DFT results

Task: estimate the scalar-relativistic MP2 result for an isolated H⁰–Ru⁰ atom pair (lowest electronic state found, spin-unrestricted) (remark: unlike r2SCAN's).
Answer: twice the total spin projection (2S_z) at 0.25 Å 1

Task: estimate the ωB97M-V//ωB97X-D3(BJ) result for dissociative ionization of gas-phase RuI2 by electron impact to give RuI⁺ + I + 2e⁻ (remark: not checked against measurements; includes a large, rough spin-orbit shift).
Answer: thermochemical threshold at 0 K 10.45 eV

Q: What does r2SCAN on HSE06 geometries give for the silicon self-interstitial (Si_i) in c-Si (charge +1, spin 1/2, about C3v symmetry, nucleus: Si with 5 Si at 2.35 to 2.47 Å, 2.41 Å from the atom with the most spin, mean of 3 alike) (remark: this charge is never the stable one; the isotropic part lacks core polarization)?
A: The ²⁹Si Fermi contact term is -43.3 MHz and the anisotropic part b of the silicon-29 hyperfine interaction (where A∥ = a + 2b) is -2.86 MHz.

Task: estimate the r²SCAN result for the aluminum vacancy (V_Al) in Cu-Al compound Cu2Al3 (P-3m1) (the 2d Al site).
Answer: relaxation volume in a 180-site supercell -5.1 Å^3 and shortest vacancy–Cu distance 2.45 Å